Simulation summary

| crystal | system | method | remark | result |
|---|---|---|---|---|
| free-standing (110) film of 10 cation layers cut from zinc blende (F-43m) GaN | indexed with a = 4.5 Å, b = 4.5 Å, c = 4.5 Å, (2×2) slab, each surface with 6 adsorbed H<sub>2</sub>O per 57 Å² | r2SCAN+rVV10 | not checked against measurements; some molecules are loosely bound and turn easily; sensitive to the arrangement of H; the k-mesh can miss a band edge | depth of the bulk conduction band minimum below the mean vacuum level of the two faces 3.09 eV |
| barium-doped Hf<sub>0.5</sub>Zr<sub>0.5</sub>O<sub>2</sub> in the polar Pca2_1 phase, Ba on 6.25% of cation sites with compensating V_O on 3.12% of O sites | (111) film, +2% biaxial strain, one Hf<sub>15</sub>Zr<sub>15</sub>Ba<sub>2</sub>O<sub>62</sub> SQS, lowest-barrier unconstrained switching path found, 32 f.u. | r²SCAN | not checked against measurements; the polar phase is strongly distorted; may be too low | ferroelectric switching barrier 42.8 meV per formula unit |